{"compound": "rhombohedral Ru₅Co₂ intermetallic", "space_group": "R3̄m", "system": "(112̄0) facet, 5.3 Å film", "method": "r2SCAN", "work function [eV]": 4.49}
{"compound": "Rh₂In₃ intermetallic", "system": "(0001)-oriented film, about 11 Å thick, with Cd for the outermost In", "method": "HSE06", "work function [eV]": 3.67}
{"compound": "VPt3", "system": "(001) film, about 9 Å thick ({0001} on the underlying hexagonal axes), with Ni for the outermost Pt", "method": "r2SCAN", "remark": "doubtful", "work function [eV]": 4.56}
{"compound": "tetragonal Sc₅Ir₄In intermetallic", "space_group": "P4/mmm", "system": "(110) facet, 8.8 Å film", "method": "vdW-DF2", "work function [eV]": 4.22}
{"compound": "hexagonal ScZn₂ intermetallic", "space_group": "P6₃/mmc", "system": "(101̄0) facet, 9.0 Å film", "method": "vdW-DF-C09", "work function [eV]": 2.64}
{"compound": "orthorhombic VCr intermetallic", "space_group": "Imma", "system": "(110) facet, 7.0 Å film", "method": "PBEsol", "work function [eV]": 4.13}
{"compound": "MnPt₂Ni₉ intermetallic", "system": "(0001)-oriented film, about 12 Å thick ({111} on the underlying cubic axes), with Pd for the outermost Ni", "method": "HISS", "remark": "doubtful", "work function [eV]": 4.97}
{"compound": "monoclinic yttrium palladium germanide (YPdGe₂)", "space_group": "P2₁/m", "system": "(110) facet, 8.6 Å film", "method": "PBEsol", "work function [eV]": 4.06}